Calculated properties

| Formula | Space group | Functional | Result |
|---|---|---|---|
| Pt₆PdFe₂ | C2/m | r²SCAN | per-atom electron population of the occupied Fe(3d) states 6.4; occupied Fe 3d band center relative to the Fermi level -3.86 eV; per-atom electron population of the occupied Pd(4d) states 9.3; occupied Pd 4d band center relative to the Fermi level -3.08 eV; per-atom electron population of the occupied Pt(5d) states 9.0; occupied Pt 5d band center relative to the Fermi level -3.49 eV |
| YZr2Zn6 | P6/mmm | r²SCAN | per-atom electron population of the occupied Y(4d) states 2.7; occupied Y 4d band center relative to the Fermi level -2.07 eV; per-atom electron population of the occupied Zr(4d) states 3.6; occupied Zr 4d band center relative to the Fermi level -1.58 eV; per-atom electron population of the occupied Zn(3d) states 9.9; occupied Zn 3d band center relative to the Fermi level -7.21 eV |
| Au₃Ca₅ | P6₃/mcm | r²SCAN | per-atom electron population of the occupied Au(5d) states 9.9; occupied Au 5d band center relative to the Fermi level -4.88 eV |
| C₁₂H₁₂ClCuN₅O₆ | P1̄ | r²SCAN+rVV10 | per-atom electron population of the occupied Cu(3d) states 9.3; occupied Cu 3d band center relative to the valence band maximum -1.97 eV; per-atom electron population of the occupied C(2p) states 2.7; occupied C 2p band center relative to the valence band maximum -5.22 eV; per-atom electron population of the occupied O(2p) states 4.8; occupied O 2p band center relative to the valence band maximum -3.75 eV |
| Ni₂Ti₂Zr | P4/mbm | r²SCAN | per-atom electron population of the occupied Zr(4d) states 3.3; occupied Zr 4d band center relative to the Fermi level -1.72 eV; per-atom electron population of the occupied Ti(3d) states 2.9; occupied Ti 3d band center relative to the Fermi level -1.82 eV; per-atom electron population of the occupied Ni(3d) states 8.8; occupied Ni 3d band center relative to the Fermi level -2.41 eV |
| NbTl₂KO₄ | Pmn2₁ | r²SCAN+rVV10 | per-atom electron population of the occupied Nb(4d) states 2.7; occupied Nb 4d band center relative to the valence band maximum -3.52 eV; per-atom electron population of the occupied O(2p) states 4.9; occupied O 2p band center relative to the valence band maximum -2.48 eV |
| PdRhMg₂ | P4/mmm | r²SCAN | per-atom electron population of the occupied Rh(4d) states 8.9; occupied Rh 4d band center relative to the Fermi level -1.80 eV; per-atom electron population of the occupied Pd(4d) states 9.7; occupied Pd 4d band center relative to the Fermi level -3.01 eV |
| Bi₂Sn₂InPt₇ | I4/mmm | r²SCAN | per-atom electron population of the occupied Sn(5s) states 1.5; occupied Sn 5s band center relative to the Fermi level -7.21 eV; per-atom electron population of the occupied Sn(5p) states 2.5; occupied Sn 5p band center relative to the Fermi level -3.03 eV; per-atom electron population of the occupied Bi(6s) states 1.9; occupied Bi 6s band center relative to the Fermi level -11.05 eV |
| wurtz-stannite GaCd₂AgS₄ | - | r²SCAN | per-atom electron population of the occupied Ga(4p) states 1.7; per-atom electron population of the occupied S(3p) states 5.0; occupied S 3p band center relative to the valence band maximum -2.52 eV |
| Ba₂SbO₂Se₂ | I4/mmm | r²SCAN | per-atom electron population of the occupied Ba(5p) states 6.0; occupied Ba 5p band center relative to the Fermi level -12.60 eV; per-atom electron population of the occupied Sb(5s) states 1.5; occupied Sb 5s band center relative to the Fermi level -8.50 eV; per-atom electron population of the occupied Sb(5p) states 1.6; occupied Sb 5p band center relative to the Fermi level -5.01 eV |
| Ag₂Sr₆S | P2₁/c | r²SCAN | per-atom electron population of the occupied Ag(4d) states 9.9; occupied Ag 4d band center relative to the Fermi level -4.91 eV; per-atom electron population of the occupied S(3p) states 5.5; occupied S 3p band center relative to the Fermi level -4.23 eV |
| BiBa₂ | Pnma | r²SCAN+rVV10 | per-atom electron population of the occupied Ba(5p) states 6.0; occupied Ba 5p band center relative to the Fermi level -14.62 eV; per-atom electron population of the occupied Bi(6s) states 1.8; occupied Bi 6s band center relative to the Fermi level -10.50 eV; per-atom electron population of the occupied Bi(6p) states 4.9; occupied Bi 6p band center relative to the Fermi level -2.06 eV |
| Mo₃Sc₂Si₄ | P2₁/c | r²SCAN | per-atom electron population of the occupied Sc(3d) states 2.0; occupied Sc 3d band center relative to the Fermi level -2.48 eV; per-atom electron population of the occupied Mo(4d) states 5.5; occupied Mo 4d band center relative to the Fermi level -2.81 eV; per-atom electron population of the occupied Si(3p) states 2.9; occupied Si 3p band center relative to the Fermi level -3.82 eV |
| PBr₃ | Pnma | r²SCAN+rVV10 | per-atom electron population of the occupied P(3p) states 2.7; per-atom electron population of the occupied Br(4p) states 5.2; occupied Br 4p band center relative to the valence band maximum -2.06 eV |
| CaLaPd4Si4 | P4/mmm | r²SCAN | per-atom electron population of the occupied Si(3p) states 3.0; occupied Si 3p band center relative to the Fermi level -3.39 eV |
| C₇H₄CdN₄O₃ | P2₁/c | r²SCAN+rVV10 | per-atom electron population of the occupied N(2p) states 3.6; occupied N 2p band center relative to the valence band maximum -4.59 eV; per-atom electron population of the occupied H(1s) states 0.7; occupied H 1s band center relative to the valence band maximum -6.18 eV |
| Ga₃LiFr₂F₁₂ | R3̄m | r²SCAN | per-atom electron population of the occupied Ga(4s) states 0.4; occupied Ga 4s band center relative to the valence band maximum -5.13 eV; per-atom electron population of the occupied Ga(4p) states 0.6; occupied Ga 4p band center relative to the valence band maximum -3.15 eV; per-atom electron population of the occupied F(2p) states 5.7; occupied F 2p band center relative to the valence band maximum -1.48 eV |
| EuK₂Si₄O₁₀F | P2₁/m | r²SCAN | per-atom electron population of the occupied K(3p) states 6.0; occupied K 3p band center relative to the valence band maximum -11.82 eV; per-atom electron population of the occupied Eu(5d) states 1.1; occupied Eu 5d band center relative to the valence band maximum -3.27 eV; per-atom electron population of the occupied Eu(4f) states 6.2; occupied Eu 4f band center relative to the valence band maximum -0.68 eV |
| monoclinic WY₂O₆ | - | r²SCAN | per-atom electron population of the occupied Y(4d) states 1.1; occupied Y 4d band center relative to the valence band maximum -2.63 eV; per-atom electron population of the occupied W(5d) states 3.0; occupied W 5d band center relative to the valence band maximum -4.14 eV; per-atom electron population of the occupied O(2p) states 4.9; occupied O 2p band center relative to the valence band maximum -2.03 eV |
| C₁₂H₁₃N₅O₂S | P1̄ | r²SCAN+rVV10 | per-atom electron population of the occupied N(2p) states 3.5; occupied N 2p band center relative to the valence band maximum -5.20 eV; per-atom electron population of the occupied S(3p) states 4.3; occupied S 3p band center relative to the valence band maximum -1.39 eV |
| SnPtRhNi | F4̄3m | r²SCAN | per-atom electron population of the occupied Sn(5s) states 1.3; occupied Sn 5s band center relative to the Fermi level -9.00 eV; per-atom electron population of the occupied Sn(5p) states 2.7; occupied Sn 5p band center relative to the Fermi level -4.79 eV |
| SnPd₃Sb₂ | P2₁/m | r²SCAN | per-atom electron population of the occupied Sb(5s) states 1.7; occupied Sb 5s band center relative to the Fermi level -9.53 eV; per-atom electron population of the occupied Sb(5p) states 3.2; occupied Sb 5p band center relative to the Fermi level -3.62 eV |
| AlIrLa | Pnma | r²SCAN | per-atom electron population of the occupied Al(3p) states 1.9; occupied Al 3p band center relative to the Fermi level -2.80 eV |
| Ba2Au4InGe3 | P-4m2 | r²SCAN | per-atom electron population of the occupied Ba(5p) states 6.0; occupied Ba 5p band center relative to the Fermi level -13.46 eV; per-atom electron population of the occupied Au(5d) states 9.6; occupied Au 5d band center relative to the Fermi level -4.83 eV; per-atom electron population of the occupied In(5s) states 1.4; occupied In 5s band center relative to the Fermi level -5.44 eV |